Computed values

r²SCAN run on Mo6AlPt [P-4m2], superlattice with 2/2 periodicity finished: formation energy = -0.17 eV/atom
LAK run on YLuBiO2 [Cmmm], superlattice with 1/1 periodicity finished: formation energy = -2.86 eV/atom
GGA-PBEsol run on InCrFCl2 [P4/mmm] finished: formation energy = -1.25 eV/atom
MACE-MPA-0 (machine-learned potential) run on Zr4In2AlGa [Cmmm], superlattice with 1/1 periodicity finished: formation energy = -0.37 eV/atom
GGA-PBEsol run on OsRuN4 [P2/m], superlattice with 1/1 periodicity finished: formation energy = 0.25 eV/atom
vdW-DF-C09 run on SiGeSe2S2 [P1], 1 + 1 superlattice (remark: doubtful: it includes the strain energy of another functional's geometry) finished: formation energy = -0.45 eV/atom
optB86b-vdW run on VCuIn [P4/nmm] (remark: doubtful: it includes the strain energy of another functional's geometry) finished: formation energy = 0.05 eV/atom
PET-OMat-S (machine-learned potential) run on Ta2MoWN2 [P4mm], superlattice with 1/1 periodicity finished: formation energy = -0.75 eV/atom
GGA-PBEsol run on LiCuAl2Se4 [I-4] finished: formation energy = -0.82 eV/atom
r²SCAN run on Sr2La2CoRh [C2/m], superlattice with 2/2 periodicity finished: formation energy = -0.17 eV/atom
SevenNet-l3i5 (machine-learned potential) run on Ca2ZrPbO6 [C2/m] finished: formation energy = -2.47 eV/atom
PET-OMat-S (machine-learned potential) run on Sb3TeS [P2/m], superlattice with 1/1 periodicity finished: formation energy = -0.05 eV/atom
HSE run on NaAgCdSeS [P3m1], 3 + 3 superlattice finished: formation energy = -0.70 eV/atom
GGA-PBEsol run on Sn2MoWO8 [Pmm2], superlattice with 2/2 periodicity finished: formation energy = -1.77 eV/atom
GGA-PBEsol run on V4Mo2MnFe [Pmm2] finished: formation energy = -0.17 eV/atom
GGA-PBEsol run on BaCdBiH [P4/nmm] finished: formation energy = -0.53 eV/atom
r²SCAN run on NiAs-type ScTe [P63/mmc] finished: formation energy = -1.35 eV/atom
MACE-MPA-0 (machine-learned potential) run on Zr2InGa [Cmmm] finished: formation energy = -0.39 eV/atom
r²SCAN run on Pb4SSeTe2 [R-3m] finished: formation energy = -0.58 eV/atom
GGA-PBEsol run on FeCo2Ni2 [P4/n], 2 + 2 superlattice finished: formation energy = -0.01 eV/atom
PET-OMat-S (machine-learned potential) run on Ge2AsP [Aem2], superlattice with 4/4 periodicity finished: formation energy = 0.07 eV/atom
WC run on Sr2CdSi [Amm2] (remark: doubtful: it includes the strain energy of another functional's geometry) finished: formation energy = -0.40 eV/atom
optB88-vdW run on Li2GeTe3 [Imm2] (remark: doubtful: it includes the strain energy of another functional's geometry) finished: formation energy = -0.57 eV/atom
mBEEF run on Ga2AlInO4 [R-3m], superlattice with 1/1 periodicity (remark: doubtful: it includes the strain energy of another functional's geometry) finished: formation energy = -1.73 eV/atom
GGA-PBEsol run on Ta4CoNi [Cmmm], superlattice with 2/2 periodicity finished: formation energy = -0.25 eV/atom
AM05 run on K2CAs2 [C2/m] (remark: doubtful: it includes the strain energy of another functional's geometry) finished: formation energy = 0.08 eV/atom
r²SCAN run on Sc4As2BiSb [R-3m], superlattice with 2/2 periodicity finished: formation energy = -1.28 eV/atom
r²SCAN run on CsAuSe [Cmcm] finished: formation energy = -0.90 eV/atom
DFT-LDA run on Zr6Ge2N [P-31m] (remark: doubtful: it includes the strain energy of another functional's geometry) finished: formation energy = -0.65 eV/atom
GGA-PBEsol run on Cu2AlInBr8 [C2], 1 + 1 superlattice finished: formation energy = -0.86 eV/atom
PBEsol+D3 run on KNaPo [P4/nmm] finished: formation energy = -0.92 eV/atom
BEEF-vdW run on RhAl2Cu2 [P4/m], superlattice with 1/1 periodicity finished: formation energy = -0.42 eV/atom